DFT results

r2SCAN gives Ta6IrSb (Pm-3) a mean Bader charge (Ta) of 0.56 e, a mean Bader charge (Ir) of -2.20 e and a mean Bader charge (Sb) of -1.18 e.

r2SCAN predicts that MoIr2Pt (Ama2) has a permittivity at 633 nm (ε1) of 13 and a permittivity at 633 nm (ε2) of 40.